DFT results

Crystal & System & Functional & Remark & Result \\
\hline
amorphous In-Zn-O with In:Zn = 1:3 & O atom (bonded to 1 In and 3 Zn at 1.94 to 2.40 Å), defect-free, quenched sample 1 & LAK on r2SCAN geometries & such values missed their lab check; a learned potential made the glass & quadrupole coupling C_Q of ¹⁷O 4.83 MHz \\
a-In₂O₃ & O atom (bonded to 3 In; 3.20 Å from the defect) at interstitial H (charge +1; as a hydroxyl; nearest metals In at 2.5 Å, In at 2.5 Å, In at 2.6 Å, In at 2.7 Å and In at 2.8 Å) & LAK on r2SCAN geometries & such values missed their lab check; a learned potential made the glass & quadrupole coupling C_Q of ¹⁷O 4.07 MHz \\
amorphous InGaZnO4 of low density (4.75 g/cm³) & O atom (bonded to 2 In and 1 Ga; 3.20 Å from the defect) at an O vacancy (charge 0; the missing O was bonded to 3 In; nearest metals In at 1.8 Å, In at 1.9 Å, In at 2.3 Å, Ga at 3.2 Å and Zn at 3.6 Å) & LAK on r2SCAN geometries & such values missed their lab check; a learned potential made the glass & quadrupole coupling C_Q of ¹⁷O 4.12 MHz \\
amorphous In-Ga-Zn-O (In:Ga:Zn = 2:2:1) & O atom (bonded to 1 In and 2 Ga; 2.94 Å from the defect) at interstitial H (charge +1; as a hydroxyl; nearest metals Zn at 2.4 Å, Zn at 2.6 Å, In at 2.7 Å, In at 2.7 Å and In at 2.8 Å) & r²SCAN & such values missed their lab check; a learned potential made the glass & quadrupole coupling C_Q of ¹⁷O 5.20 MHz; field-gradient asymmetry η 0.06 \\
amorphous In-Ga-Zn oxide (In:Ga:Zn = 2:1:2) & O atom (bonded to 2 In and 1 Ga; 2.06 Å from the defect) at an O vacancy (charge +2; the missing O was bonded to 1 Ga and 3 Zn; nearest metals Ga at 1.8 Å, Zn at 2.0 Å, Zn at 2.2 Å, Zn at 2.7 Å and In at 3.6 Å) & LAK on r2SCAN geometries & such values missed their lab check; a learned potential made the glass & quadrupole coupling C_Q of ¹⁷O 4.43 MHz \\
amorphous In-Ga-Zn-O (In:Ga:Zn = 1:2:1) & O atom (bonded to 3 Ga; 3.48 Å from the defect) at interstitial H (charge -1; as H on metal; nearest metals Ga at 1.7 Å, Zn at 1.7 Å, Ga at 2.5 Å, Zn at 2.7 Å and Ga at 3.0 Å) & LAK on r2SCAN geometries & such values missed their lab check; a learned potential made the glass; usually not the lowest form at this charge; includes a lasting rearrangement of the glass & quadrupole coupling C_Q of ¹⁷O 4.91 MHz \\
amorphous In-Ga-Zn-O (In:Ga:Zn = 1:1:2) & O atom (bonded to 2 In and 2 Zn; 3.40 Å from the defect) at an O vacancy holding one H (charge -1; as H on metal; the missing O was bonded to 3 In and 1 Zn; nearest metals Zn at 1.9 Å, In at 2.2 Å, In at 2.6 Å, In at 3.1 Å and Zn at 3.7 Å) & HSE06 on r2SCAN geometries & such values missed their lab check; a learned potential made the glass; metals trap two of the electrons, and in HSE06 such forms are almost never as stable as charge +1; includes a lasting rearrangement of the glass; the sign means little, as η is near 1 & quadrupole coupling C_Q of ¹⁷O 1.62 MHz \\
amorphous In-Ga-Zn-O (In:Ga:Zn = 10:1:1) & O atom (bonded to 3 In and 1 Ga at 1.89 to 2.31 Å), defect-free, quenched sample 3 & r²SCAN & such values missed their lab check; a learned potential made the glass; the sign means little, as η is near 1 & quadrupole coupling C_Q of ¹⁷O -2.19 MHz; field-gradient asymmetry η 0.96 \\
amorphous In-Ga-Zn-O (In:Ga:Zn = 3:1:2) & O atom (bonded to 2 In and 1 Ga at 1.84 to 2.10 Å), defect-free, quenched sample 4 & HSE06 on r2SCAN geometries & such values missed their lab check; a learned potential made the glass & quadrupole coupling C_Q of ¹⁷O 5.11 MHz \\
amorphous In-Ga-Zn-O (In:Ga:Zn = 1:1:4) & O atom (bonded to 1 In and 3 Zn at 1.96 to 2.11 Å) (the lower in coupling of 2 such), defect-free, quenched sample 4 & r2SCAN with semicore states & such values missed their lab check; a learned potential made the glass; the sign means little, as η is near 1 & quadrupole coupling C_Q of ¹⁷O -2.25 MHz \\
amorphous In-Ga-O with In:Ga = 3:1 & O atom (bonded to 1 In and 2 Ga; 3.00 Å from the defect) at an O vacancy holding two H (charge 0; as two H on metals; the missing O was bonded to 1 In and 2 Ga; nearest metals Ga at 1.9 Å, Ga at 2.0 Å, In at 2.3 Å, In at 3.2 Å and Ga at 3.2 Å) & HSE06 on r2SCAN geometries & such values missed their lab check; a learned potential made the glass & quadrupole coupling C_Q of ¹⁷O 4.61 MHz \\
amorphous In-Ga-O with In:Ga = 2:1 & O atom (bonded to 1 In and 2 Ga; to 2 In and 2 Ga without the defect; 3.18 Å from the defect) at interstitial H (charge +1; as a hydroxyl; nearest metals In at 2.5 Å, In at 2.6 Å, Ga at 2.6 Å, In at 2.6 Å and In at 2.7 Å) & r²SCAN & such values missed their lab check; a learned potential made the glass; the sign means little, as η is near 1 & quadrupole coupling C_Q of ¹⁷O -3.28 MHz; field-gradient asymmetry η 0.93 \\
amorphous In-Zn-O with In:Zn = 1:1 & O atom (bonded to 1 In and 3 Zn; 3.09 Å from the defect) at an O vacancy holding one H (charge +1; as H on metal; the missing O was bonded to 4 In; nearest metals In at 2.1 Å, In at 2.2 Å, In at 2.8 Å, Zn at 3.2 Å and In at 3.2 Å) & LAK on r2SCAN geometries & such values missed their lab check; a learned potential made the glass; includes a lasting rearrangement of the glass & quadrupole coupling C_Q of ¹⁷O 3.52 MHz \\
amorphous In-Ga-Zn-O (In:Ga:Zn = 2:1:3) & O atom (bonded to 1 In, 1 Ga and 2 Zn at 1.90 to 2.12 Å), defect-free, quenched sample 2 & r2SCAN with semicore states & such values missed their lab check; a learned potential made the glass & quadrupole coupling C_Q of ¹⁷O -3.24 MHz \\
amorphous In-Ga-Zn-O (In:Ga:Zn = 4:2:3) & O atom (bonded to 4 In; 3.95 Å from the defect) at interstitial H (charge +1; as a hydroxyl; nearest metals Zn at 2.4 Å, Zn at 2.5 Å, Ga at 2.6 Å, In at 2.7 Å and In at 2.8 Å) & HSE06 on r2SCAN geometries & such values missed their lab check; a learned potential made the glass & quadrupole coupling C_Q of ¹⁷O -2.45 MHz \\
amorphous In-Ga-Zn oxide (In:Ga:Zn = 1:3:2) & O atom (bonded to 2 Ga and 1 Zn; 3.83 Å from the defect) at an O vacancy holding one H (charge -1; as H on metal; the missing O was bonded to 1 Ga and 3 Zn; nearest metals Ga at 1.6 Å, Zn at 1.6 Å, Ga at 2.0 Å, Ga at 3.2 Å and Ga at 3.3 Å) & HSE06 on r2SCAN geometries & such values missed their lab check; a learned potential made the glass; it may ionize in a larger cell; metals trap two of the electrons, and in HSE06 such forms are almost never as stable as charge +1 & quadrupole coupling C_Q of ¹⁷O 5.05 MHz \\
amorphous In-Ga-Zn oxide (In:Ga:Zn = 2:3:1) & O atom (bonded to 1 In and 2 Ga; 2.77 Å from the defect) at interstitial H (charge -1; as H on metal; nearest metals Ga at 1.6 Å, In at 2.2 Å, Ga at 3.0 Å, Zn at 3.0 Å and Ga at 3.3 Å) & r²SCAN & such values missed their lab check; a learned potential made the glass; usually not the lowest form at this charge; includes a lasting rearrangement of the glass & quadrupole coupling C_Q of ¹⁷O 4.77 MHz; field-gradient asymmetry η 0.35 \\
amorphous In-Ga-Zn oxide (In:Ga:Zn = 5:1:3) & O atom (bonded to 3 In and 1 Zn; 2.61 Å from the defect) at an O vacancy (charge +2; the missing O was bonded to 2 In, 1 Ga and 1 Zn; nearest metals In at 2.3 Å, In at 2.3 Å, Zn at 2.5 Å, Ga at 2.9 Å and In at 3.3 Å) & r²SCAN & such values missed their lab check; a learned potential made the glass; the structure isn't a minimum in HSE06; includes a lasting rearrangement of the glass & quadrupole coupling C_Q of ¹⁷O -3.16 MHz; field-gradient asymmetry η 0.76 \\
amorphous In-Ga-Zn-O (In:Ga:Zn = 3:2:1) & O atom (bonded to 2 In and 1 Ga; 3.07 Å from the defect) at an O vacancy holding one H (charge +1; as H on metal; the missing O was bonded to 2 In, 1 Ga and 1 Zn; nearest metals Ga at 1.9 Å, Zn at 2.5 Å, In at 2.7 Å, In at 3.1 Å and In at 3.6 Å) & LAK on r2SCAN geometries & such values missed their lab check; a learned potential made the glass & quadrupole coupling C_Q of ¹⁷O 5.03 MHz \\
amorphous Ga-Zn-O with Ga:Zn = 5:1 & O atom (bonded to 1 Ga and 3 Zn at 1.86 to 2.14 Å), defect-free, quenched sample 2 & r2SCAN with semicore states & such values missed their lab check; a learned potential made the glass & quadrupole coupling C_Q of ¹⁷O 2.48 MHz \\
amorphous Ga-Zn-O with Ga:Zn = 2:1 & O atom (bonded to 2 Ga and 1 Zn at 1.84 to 2.03 Å), defect-free, quenched sample 1 & HSE06 on r2SCAN geometries & such values missed their lab check; a learned potential made the glass & quadrupole coupling C_Q of ¹⁷O 5.61 MHz \\
amorphous Ga-Zn-O with Ga:Zn = 1:2 & O atom (bonded to 1 Ga and 2 Zn at 1.88 to 1.99 Å), defect-free, quenched sample 2 & r²SCAN & such values missed their lab check; a learned potential made the glass & quadrupole coupling C_Q of ¹⁷O 5.01 MHz; field-gradient asymmetry η 0.78 \\
amorphous In-Ga-O with In:Ga = 1:1 & O atom (bonded to 2 In and 1 Ga; 2.35 Å from the defect) at interstitial H (charge +1; as a hydroxyl; nearest metals Ga at 2.5 Å, Ga at 2.6 Å, In at 2.7 Å, In at 3.0 Å and In at 3.0 Å) & r²SCAN & such values missed their lab check; a learned potential made the glass & quadrupole coupling C_Q of ¹⁷O 3.34 MHz; field-gradient asymmetry η 0.49 \\
amorphous In-Ga-Zn-O (In:Ga:Zn = 1:4:1) & O atom (bonded to 3 Ga; 2.69 Å from the defect) at an O vacancy (charge 0; the missing O was bonded to 3 Ga; nearest metals Ga at 1.4 Å, Ga at 1.6 Å, Ga at 2.1 Å, Ga at 2.8 Å and Ga at 3.4 Å) & LAK on r2SCAN geometries & such values missed their lab check; a learned potential made the glass & quadrupole coupling C_Q of ¹⁷O 6.30 MHz \\